Relaxed structures from a DFT study of Mg on Zr's site next to Ti on Zr's site in ZrO2 (P21/c)

They can include metastable forms and reference structures, such as a clean host or a free molecule. Learned potentials proposed many of the starting structures, and made any amorphous part.

A periodic cell (MgO96TiZr46), relaxed in r2SCAN:
144
Lattice="-4.2817 -10.4501 -5.2588 4.2817 -10.4501 5.2588 -11.1779 5.2251 5.2588" pbc="T T T"
Zr -3.382 -10.237 -3.733
O -4.947 -9.125 -2.747
O -4.491 -11.797 -2.494
O -4.482 -6.587 -2.498
O -2.587 -9.526 -1.868
O -2.593 -14.707 -1.84
O -7.788 -9.569 -1.831
O -2.628 -4.321 -1.821
Zr -6.066 -10.666 -1.532
Zr -6.061 -5.465 -1.514
Zr -3.817 -13.262 -1.065
Zr -8.968 -8.062 -1.106
Zr -3.804 -8.077 -1.102
O -2.113 -17.373 -0.785
O -7.253 -12.177 -0.803
O -7.244 -6.97 -0.805
O -12.416 -6.935 -0.783
O -2.107 -6.949 -0.782
O -2.19 -12.006 -0.582
O -0.227 -19.632 -0.118
O -5.379 -14.387 -0.122
O -0.259 -14.381 -0.089
O -10.556 -9.183 -0.127
O -5.393 -9.161 -0.122
O -0.22 -9.189 -0.135
O -10.519 -3.95 -0.137
O -5.424 -3.959 -0.109
O -0.24 -3.957 -0.127
O -4.941 -11.69 0.146
O -10.065 -6.482 0.121
O -4.908 -6.506 0.139
O -8.145 -3.38 0.668
O -3.031 -13.99 0.806
O -3.002 -8.852 0.79
O -8.242 -8.702 0.819
O -13.336 -3.535 0.79
O -3.081 -3.514 0.808
Zr -1.332 -18.073 1.104
Zr -1.291 -12.876 1.149
Zr -6.518 -12.822 1.101
Zr -11.636 -7.612 1.105
Zr -6.497 -7.624 1.121
Zr -1.312 -7.641 1.11
Zr -11.635 -2.392 1.094
Zr -1.361 -2.399 1.106
Zr -6.39 -2.444 1.199
Zr -4.243 -15.471 1.516
Zr 0.917 -15.454 1.542
Zr 0.899 -10.253 1.541
Zr -9.426 -10.23 1.528
Zr -9.353 -4.96 1.497
Zr -4.221 -5.044 1.532
Zr 0.896 -4.996 1.528
Zr -4.276 0.218 1.493
Zr -4.349 -10.172 1.573
O -7.634 -0.871 1.723
O -2.536 -16.584 1.835
O -7.732 -11.339 1.819
O -7.632 -6.058 1.795
O -2.525 -6.147 1.835
O -2.549 -0.899 1.827
O -12.883 -6.194 1.899
O -2.809 -11.628 2.233
O -5.915 -9.166 2.449
O -0.683 -14.364 2.533
O -5.83 -14.33 2.499
O -10.995 -9.09 2.522
O -0.65 -9.093 2.496
O -10.953 -3.887 2.488
O -5.79 -3.905 2.535
O -0.685 -3.892 2.514
O -5.835 1.333 2.507
O -5.353 -17.032 2.742
O -5.435 -11.79 2.738
O -0.203 -11.799 2.682
O -10.485 -6.54 2.734
O -10.496 -1.341 2.73
O -10.523 -11.787 2.759
O -5.328 -6.666 2.81
O -0.19 -6.559 2.755
O -5.35 -1.358 2.787
O -8.637 -14.784 3.434
O -3.523 -14.829 3.432
O -8.674 -9.565 3.44
O 1.681 -9.556 3.423
O -3.585 -9.398 3.438
O -3.484 -4.353 3.444
O -8.587 -4.292 3.369
O -8.626 0.902 3.377
O -2.915 -12.081 3.648
Zr -6.933 -15.913 3.727
Zr -12.091 -10.67 3.744
Zr -6.943 -10.632 3.741
Mg -1.703 -10.43 3.73
Zr -12.074 -5.444 3.74
Zr -1.771 -5.449 3.734
Zr -12.089 -0.224 3.733
Zr -6.927 -0.211 3.722
Zr -6.881 -5.493 3.754
Zr -4.737 -13.295 4.053
Zr 0.405 -13.234 4.144
Zr -9.823 -2.839 4.14
Zr -9.84 2.375 4.148
Zr -9.835 -13.286 4.153
Ti -4.554 -8.087 4.198
Zr 0.46 -8.08 4.152
Zr -9.844 -8.047 4.155
Zr -4.679 -2.847 4.186
O -3.036 -6.957 4.449
O -8.132 -6.939 4.44
O -8.124 -1.705 4.439
O -8.122 -12.168 4.464
O 2.149 -12.162 4.465
O -6.198 -9.142 5.089
O -6.264 -3.957 5.141
O -1.078 -9.143 5.167
O -5.768 -11.716 5.348
O -0.719 -11.77 5.41
O -10.938 -11.712 5.385
O -10.94 -6.511 5.358
O -5.795 -6.481 5.4
O -0.667 -6.482 5.363
O -10.939 -1.273 5.375
O -5.8 -1.273 5.388
O -10.955 3.942 5.383
O -9.064 -8.744 6.044
O -3.948 -8.684 6.008
O -9.069 -3.515 6.037
O -9.062 1.691 6.027
O 1.252 -8.752 6.058
O -3.93 -3.509 6.068
Zr -7.329 -7.624 6.344
Zr -2.202 -7.636 6.346
Zr -7.372 -2.397 6.365
Zr -5.106 -10.229 6.736
Zr -5.129 -5.021 6.786
O -8.563 -11.359 7.097
O -8.542 -6.127 7.084
O -3.399 -6.118 7.089
O -8.574 -0.896 7.105
O -6.691 -9.121 7.745
O -6.693 -3.883 7.771
O -6.215 -6.577 8.019
Zr -7.799 -5.459 8.993

A periodic cell (MgO96TiZr46, charge -2), relaxed in r2SCAN:
144
Lattice="-4.2817 -10.4501 -5.2588 4.2817 -10.4501 5.2588 -11.1779 5.2251 5.2588" pbc="T T T"
Zr -3.405 -10.245 -3.765
O -4.971 -9.108 -2.742
O -4.499 -11.785 -2.489
O -4.471 -6.577 -2.514
O -2.629 -14.797 -1.81
O -2.635 -9.578 -1.819
O -7.773 -9.542 -1.841
O -2.636 -4.366 -1.813
Zr -6.061 -10.667 -1.523
Zr -6.032 -5.431 -1.528
Zr -3.829 -13.282 -1.108
Zr -8.965 -8.053 -1.105
Zr -3.807 -8.061 -1.105
O -2.166 -17.432 -0.832
O -7.255 -12.173 -0.807
O -2.097 -12.185 -0.817
O -12.384 -6.968 -0.816
O -2.081 -6.973 -0.812
O -7.236 -6.949 -0.808
O -0.236 -19.639 -0.097
O -5.395 -14.392 -0.123
O -0.248 -14.412 -0.125
O -10.535 -9.183 -0.128
O -5.396 -9.177 -0.114
O -0.233 -9.18 -0.13
O -10.536 -3.958 -0.12
O -0.243 -3.973 -0.118
O -5.378 -3.945 -0.114
O -4.923 -11.717 0.128
O -10.062 -6.495 0.121
O -4.903 -6.488 0.12
O -3.064 -13.937 0.81
O -8.211 -8.72 0.81
O -3.073 -8.714 0.819
O -13.357 -3.511 0.807
O -8.21 -3.491 0.817
O -3.054 -3.488 0.825
Zr -1.338 -18.102 1.079
Zr -6.502 -12.853 1.108
Zr -1.338 -12.839 1.109
Zr -11.657 -7.623 1.098
Zr -6.484 -7.613 1.102
Zr -1.317 -7.64 1.132
Zr -11.656 -2.392 1.094
Zr -6.48 -2.388 1.095
Zr -1.324 -2.35 1.063
Zr -4.24 -15.462 1.52
Zr 0.889 -15.456 1.524
Zr -9.413 -10.234 1.53
Zr -4.257 -10.23 1.534
Zr 0.907 -10.222 1.537
Zr -9.409 -5.004 1.525
Zr -4.229 -4.996 1.531
Zr 0.903 -5.008 1.527
Zr -4.249 0.241 1.498
O -2.51 -16.55 1.813
O -7.683 -11.326 1.822
O -2.538 -11.336 1.817
O -12.818 -6.101 1.815
O -7.681 -6.106 1.818
O -2.491 -6.104 1.819
O -7.686 -0.877 1.811
O -2.533 -0.855 1.823
O -5.816 -14.332 2.511
O -0.672 -14.33 2.5
O -10.987 -9.11 2.513
O -5.836 -9.105 2.516
O -0.728 -9.145 2.479
O -10.978 -3.88 2.506
O -5.819 -3.885 2.511
O -0.659 -3.895 2.511
O -5.824 1.345 2.486
O -0.199 -11.788 2.748
O -5.349 -6.572 2.745
O -5.352 -1.344 2.743
O -5.336 -17.02 2.754
O -10.505 -11.781 2.759
O -5.36 -11.795 2.757
O -0.162 -6.66 2.803
O -10.498 -6.571 2.751
O -10.51 -1.34 2.752
O -8.635 -14.796 3.445
O -8.655 -9.566 3.445
O -3.508 -9.575 3.445
O -3.483 -4.354 3.446
O -8.651 -4.346 3.439
O -8.66 0.895 3.432
O -3.488 -14.796 3.45
O 1.557 -9.442 3.466
Zr -6.924 -15.903 3.727
Zr -12.102 -10.688 3.733
Zr -6.937 -10.678 3.749
Zr -1.747 -10.634 3.726
Zr -6.925 -5.451 3.735
Zr -1.727 -5.481 3.741
Zr -12.086 -5.447 3.727
Zr -12.081 -0.224 3.741
Zr -6.942 -0.215 3.721
Zr -9.891 2.449 4.147
Zr -9.884 -13.33 4.155
Zr -4.675 -13.278 4.157
Zr 0.54 -13.238 4.166
Zr -9.845 -8.058 4.164
Zr -4.7 -8.062 4.166
Ti 0.573 -8.123 4.16
Zr -9.839 -2.831 4.156
Zr -4.682 -2.849 4.158
O -2.957 -12.176 4.446
O -2.973 -6.955 4.441
O -8.114 -1.731 4.438
O -8.133 -12.183 4.451
O 2.208 -12.172 4.468
O -8.122 -6.956 4.451
O -1.05 -9.13 5.087
O -6.268 -3.961 5.136
O -6.267 -9.185 5.15
O -10.981 -11.723 5.366
O -5.789 -11.721 5.383
O -0.639 -11.691 5.376
O -10.954 -6.491 5.376
O -5.796 -6.494 5.37
O -0.646 -6.459 5.395
O -10.936 -1.277 5.392
O -5.787 -1.27 5.38
O -10.846 3.88 5.461
O 1.188 -8.679 6.017
O -9.107 -8.71 6.084
O -3.917 -8.724 6.057
O -9.087 -3.48 6.065
O -3.94 -3.493 6.074
O -9.071 1.703 6.071
Zr -2.182 -7.602 6.336
Zr -7.393 -7.558 6.415
Zr -7.351 -2.401 6.374
Zr -5.132 -10.207 6.792
Zr -5.16 -5.026 6.82
O -8.561 -11.333 7.073
O -8.587 -6.08 7.071
O -3.383 -6.102 7.073
O -8.545 -0.881 7.08
O -6.725 -9.102 7.777
O -6.678 -3.846 7.759
O -6.189 -6.569 7.984
Mg -7.863 -5.366 8.931

A periodic cell (MgO96TiZr46, charge -3, net moment 1 μB), relaxed in r2SCAN:
144
Lattice="-4.2817 -10.4501 -5.2588 4.2817 -10.4501 5.2588 -11.1779 5.2251 5.2588" pbc="T T T"
Zr -3.403 -10.239 -3.726
O -4.964 -9.091 -2.742
O -4.485 -11.785 -2.495
O -4.47 -6.559 -2.527
O -2.613 -14.787 -1.815
O -7.785 -9.567 -1.811
O -2.639 -9.576 -1.818
O -2.621 -4.355 -1.828
Zr -6.053 -10.669 -1.515
Zr -6.039 -5.433 -1.492
Zr -3.833 -13.287 -1.099
Zr -8.957 -8.049 -1.095
Zr -3.834 -8.023 -1.086
O -2.079 -17.408 -0.816
O -7.238 -12.178 -0.815
O -2.092 -12.187 -0.809
O -12.399 -6.964 -0.815
O -2.071 -6.976 -0.836
O -7.261 -6.939 -0.805
O -5.493 -3.879 -0.207
O -0.24 -19.634 -0.114
O -5.387 -14.405 -0.109
O -0.234 -14.406 -0.128
O -10.548 -9.172 -0.126
O -5.396 -9.177 -0.114
O -0.22 -9.203 -0.125
O -10.553 -3.958 -0.116
O -0.241 -3.965 -0.117
O -4.913 -11.714 0.126
O -10.076 -6.489 0.124
O -4.923 -6.488 0.091
O -3.06 -13.944 0.819
O -8.215 -8.705 0.82
O -3.056 -8.719 0.795
O -13.376 -3.489 0.82
O -8.233 -3.482 0.825
O -3.1 -3.473 0.805
Zr -1.339 -18.055 1.106
Zr -6.493 -12.839 1.102
Zr -1.334 -12.838 1.115
Zr -11.644 -7.619 1.101
Zr -6.428 -7.587 1.131
Zr -1.35 -7.588 1.12
Zr -6.443 -2.452 1.113
Zr -11.641 -2.392 1.097
Zr -1.42 -2.435 1.097
Zr -4.26 -15.46 1.526
Zr 0.908 -15.444 1.52
Zr -9.387 -10.219 1.514
Zr 0.9 -10.238 1.537
Zr -9.391 -5.003 1.543
Zr 0.888 -5.009 1.536
Zr -4.264 0.224 1.522
Zr -4.256 -10.198 1.553
Mg -4.193 -5.086 1.613
O -2.526 -16.551 1.816
O -7.675 -11.321 1.812
O -2.533 -11.33 1.816
O -12.842 -6.105 1.81
O -7.688 -6.114 1.818
O -2.461 -6.113 1.82
O -7.664 -0.877 1.806
O -2.521 -0.851 1.816
O -5.844 -14.337 2.511
O -0.665 -14.341 2.488
O -10.976 -9.105 2.503
O -5.853 -9.146 2.505
O -0.667 -9.1 2.514
O -10.989 -3.885 2.509
O -5.861 -3.888 2.531
O -0.658 -3.873 2.515
O -5.835 1.343 2.502
O -5.358 -17.019 2.749
O -10.498 -11.798 2.745
O -10.501 -1.355 2.744
O -5.332 -1.345 2.742
O -5.351 -11.808 2.75
O -0.209 -11.794 2.751
O -5.36 -6.656 2.774
O -10.518 -6.57 2.751
O -0.139 -6.57 2.757
O -3.524 -14.808 3.443
O -3.506 -9.546 3.43
O -8.651 -4.362 3.449
O -8.647 0.882 3.436
O -8.659 -14.808 3.457
O -8.661 -9.583 3.451
O 1.658 -9.571 3.45
O -3.489 -4.34 3.496
Zr -6.923 -15.897 3.733
Zr -12.071 -10.668 3.725
Zr -1.816 -10.657 3.733
Zr -6.891 -10.634 3.736
Zr -6.838 -5.473 3.698
Zr -1.838 -5.476 3.712
Zr -12.095 -5.442 3.736
Zr -12.075 -0.226 3.73
Zr -6.919 -0.226 3.715
Zr -4.679 -2.875 4.117
Zr -9.831 -13.282 4.157
Zr -4.682 -13.283 4.159
Zr 0.444 -13.318 4.197
Ti -4.688 -8.067 4.191
Zr 0.458 -8.053 4.154
Zr -9.824 -8.049 4.157
Zr -9.831 -2.855 4.154
Zr -9.851 2.389 4.161
O -8.106 -12.189 4.438
O -2.987 -12.172 4.448
O 2.185 -12.183 4.437
O -8.115 -6.954 4.444
O -2.969 -6.984 4.449
O -8.113 -1.737 4.442
O -1.11 -9.177 5.142
O -6.26 -3.957 5.149
O -6.298 -9.184 5.164
O -10.932 -11.716 5.371
O -5.785 -11.719 5.375
O -0.639 -11.7 5.382
O -10.941 -6.502 5.383
O -5.774 -6.483 5.387
O -0.63 -6.5 5.382
O -10.93 -1.267 5.374
O -5.79 -1.254 5.372
O -10.945 3.949 5.376
O -3.975 -8.692 6.046
O -9.087 -8.704 6.071
O 1.219 -8.707 6.076
O -9.086 -3.484 6.083
O -3.948 -3.471 6.095
O -9.086 1.729 6.069
Zr -7.326 -7.618 6.333
Zr -2.24 -7.615 6.325
Zr -7.348 -2.39 6.354
Zr -5.111 -10.222 6.764
Zr -5.128 -5.003 6.774
O -8.54 -11.323 7.062
O -8.544 -6.1 7.076
O -3.4 -6.094 7.08
O -8.538 -0.869 7.069
O -6.694 -9.107 7.779
O -6.698 -3.879 7.773
O -6.216 -6.571 8.008
Zr -7.799 -5.459 8.995
